Simulation summary

According to DFT-PBEsol, PbGeAs2 (No. 160) (on the lattice of PbSiAs2) has a calculated E_gap of 0.00 eV. According to DFT (LDA), BiGe2InTe5 (P3m1) has an enthalpy of formation of -0.16 eV atom⁻¹. According to DFT-PBE, Ti2CN (No. 25) (+1.6% uniaxial strain along [010]) has a volume of 10.5 Å³/atom. At the DFT-PBEsol level, PrB6 (No. 221) (remark: not the ground state; without LO-TO splitting) shows a top zone-centre optical mode of 1323 cm⁻¹. At the DFT-PBEsol level, Li2La2Si3O10 (I4/mmm) (remark: without LO-TO splitting) shows a top zone-centre optical mode of 1070 cm⁻¹. According to DFT-PBEsol, InPN2 (No. 156) has a density of 5.040 g/cc, a mean nearest-neighbor separation of 1.801 Å, a cell length a of 2.967 Å, a cell length c of 7.513 Å and an average distance from the P site to the atoms in its nearest-neighbour shell of 1.546 Å. At the PET-MAD-S 1.6 (machine-learned potential) level, Ag3SI (R3) shows a Hill shear modulus of 9.94 GPa, a polycrystalline Young's modulus (Hill) of 27.57 GPa, an elastic modulus C11 of 55.76 GPa, an elastic modulus C12 of 34.16 GPa, an elastic modulus C13 of 33.71 GPa and an elastic modulus C33 of 52.44 GPa. At the DFT-PBE level, ZrNi4In (No. 216) shows a DOS within ~0.2 eV of E_F of 0.839 states/eV per atom.